First-principles data

formula & space group & theory & shear modulus (Hill average) [GPa] & Young's modulus (Hill average) [GPa] & highest zone-centre vibration of the computed cell [cm⁻¹] & energy of mixing from Ir3Co4 and Fe3Co4 in the I4/mmm structure [meV/atom] & Poisson's ratio (Hill average) & longitudinal speed of sound in a polycrystal [km/s] \\
\hline
Fe$_3$Ir$_3$Co$_8$ & Cmmm & SevenNet-0 (machine-learned potential) & 44.72 & 125.1 & 242.0 & -98.00 & 0.399 & 4.613 \\